DFT (PBEsol) predicts that La2ZnCu (Amm2, no. 38) has a Poisson's ratio (Hill) of 0.389, a polycrystalline P-wave velocity of 2.837 km s⁻¹, a transverse acoustic velocity vT in polycrystalline form of 1.210 km s⁻¹ and a θD from elastic constants of 140.6 K.
DFT (PBEsol) predicts that LiIn3Mn4Sn4 (I4mm, no. 107) has a Poisson's ratio (Hill) of 0.253, a polycrystalline P-wave velocity of 3.430 km s⁻¹, a transverse acoustic velocity vT in polycrystalline form of 1.972 km s⁻¹ and a θD from elastic constants of 241.7 K.
DFT (PBEsol) gives ZrMoGe2Sb2 (P4mm, no. 99) a Poisson's ratio (Hill) of 0.235, a polycrystalline P-wave velocity of 5.302 km s⁻¹, a transverse acoustic velocity vT in polycrystalline form of 3.122 km s⁻¹ and a θD from elastic constants of 385.7 K.
DFT (PBEsol) gives VWPt2 (Cmmm, no. 65) a Poisson's ratio (Hill) of 0.271, a polycrystalline P-wave velocity of 5.343 km s⁻¹, a transverse acoustic velocity vT in polycrystalline form of 2.994 km s⁻¹ and a θD from elastic constants of 407.2 K.
DFT (PBEsol) gives AgSeF6 (Fm-3m, no. 225) a Poisson's ratio (Hill) of 0.379.
hybrid DFT (HSE06) gives Hf3ZrCN3 (Pm-3m) a Poisson's ratio (Hill) of 0.208, a polycrystalline P-wave velocity of 6.740 km s⁻¹, a transverse acoustic velocity vT in polycrystalline form of 4.091 km s⁻¹ and a θD from elastic constants of 590.1 K.
DFT (PBEsol) gives FeCo5Ge2 (I4/mmm, no. 139) a Poisson's ratio (Hill) of 0.354, a polycrystalline P-wave velocity of 5.730 km s⁻¹, a transverse acoustic velocity vT in polycrystalline form of 2.726 km s⁻¹ and a θD from elastic constants of 410.5 K.
hybrid DFT (HSE06) predicts that GaNbO4 (F-43m, no. 216) has a Poisson's ratio (Hill) of 0.409, a polycrystalline P-wave velocity of 6.947 km s⁻¹, a transverse acoustic velocity vT in polycrystalline form of 2.722 km s⁻¹ and a θD from elastic constants of 314.9 K.
DFT (LDA) gives ScZr3O (Pm-3m, no. 221) a Poisson's ratio (Hill) of 0.288, a polycrystalline P-wave velocity of 5.918 km s⁻¹, a transverse acoustic velocity vT in polycrystalline form of 3.231 km s⁻¹ and a θD from elastic constants of 412.8 K.
DFT (PBEsol) gives Sc3AlPb (Pm-3m) a Poisson's ratio (Hill) of 0.244, a polycrystalline P-wave velocity of 4.383 km s⁻¹, a transverse acoustic velocity vT in polycrystalline form of 2.551 km s⁻¹ and a θD from elastic constants of 284.9 K.
DFT (PBEsol) gives CaHe2SnF6 (Fm-3m, no. 225) a Poisson's ratio (Hill) of 0.317, a polycrystalline P-wave velocity of 5.427 km s⁻¹, a transverse acoustic velocity vT in polycrystalline form of 2.807 km s⁻¹ and a θD from elastic constants of 379.0 K.
DFT (PBEsol) predicts that VPtGa (F-43m, no. 216) has a Poisson's ratio (Hill) of 0.348, a polycrystalline P-wave velocity of 4.887 km s⁻¹, a transverse acoustic velocity vT in polycrystalline form of 2.357 km s⁻¹ and a θD from elastic constants of 310.2 K.